Calculations on In5P2As3 (space group I-4m2, No. 119) with HSE06 yield a formation energy of -0.35 eV/atom. Calculations on KRbAuBr3F (space group Pm) with PBEsol yield a formation energy of -1.38 eV/atom. With vdW-DF2, we obtain for RbRhTe2 (space group R3m, No. 160) a formation energy of -0.61 eV/atom. With HSE06, we obtain for TiTa2W3 (space group P2/m, No. 10) a formation energy of -0.02 eV/atom. Calculations on Ti4AuInN2 (space group P-6m2) with r²SCAN yield a formation energy of -1.23 eV/atom. Calculations on ScCu4Ga (space group Cmmm, No. 65) with PBEsol yield a formation energy of -0.26 eV/atom. Calculations on MoAu3Zn2 (space group P4/mmm, No. 123) with PET-OMat-S (machine-learned potential) yield a formation energy of -0.04 eV/atom. With HSE06, we obtain for MgYZn2Hg (space group I-4m2, No. 119) a formation energy of -0.32 eV/atom. Calculations on CaY2O4 (space group Fd-3m, No. 227) with HSE06 yield a formation energy of -3.54 eV/atom. With MS1, we obtain for NbMoSi4 (space group C2/m) a formation energy of -0.32 eV/atom. Calculations on Ti2InN (space group R3m, No. 160) with LAK (remark: doubtful: it includes the strain energy of another functional's geometry) yield a formation energy of -1.06 eV/atom. With TM, we obtain for Cr3SnGe2 (space group P6/mmm, No. 191) a formation energy of 0.03 eV/atom. With AM05, we obtain for LuCoIn5 (space group P4/mmm, No. 123) a formation energy of -0.24 eV/atom. Calculations on trigonal Li2ZrF6 with LDA (remark: doubtful: it includes the strain energy of another functional's geometry) yield a formation energy of -3.65 eV/atom. Calculations on Ga2Te2S3 (space group C2/m, No. 12) with rVV10 yield a formation energy of -0.37 eV/atom. Calculations on Ag2In (space group Cm) with PET-OMat-S (machine-learned potential) yield a formation energy of -0.03 eV/atom. Calculations on Ba5Sb3P (space group Cmc21) with r2SCAN+rVV10 yield a formation energy of -1.27 eV/atom. With PET-MAD-S 1.6 (machine-learned potential), we obtain for Ba2SrNa (space group P4mm, No. 99) a formation energy of 0.01 eV/atom. With r2SCAN+SOC, we obtain for Ga2AlBP4 (space group P3m1, No. 156) a formation energy of -0.36 eV/atom. With PET-OMAD-S (machine-learned potential), we obtain for BeHg3S4 (space group I-42m) a formation energy of -0.40 eV/atom. With MACE-MPA-0 (machine-learned potential), we obtain for Pd6Te3Se (space group R3, No. 146) a formation energy of -0.37 eV/atom. Calculations on In3Al3P5As (space group P3m1, No. 156) with LDA (remark: doubtful: it includes the strain energy of another functional's geometry) yield a formation energy of -0.36 eV/atom. With r²SCAN, we obtain for Ag2InGaSeTe3 (space group P1, No. 1) a formation energy of -0.39 eV/atom. Calculations on Hf2NiS4 (space group Cm) with MACE-MPA-0+D3(BJ) (machine-learned potential) yield a formation energy of -1.50 eV/atom.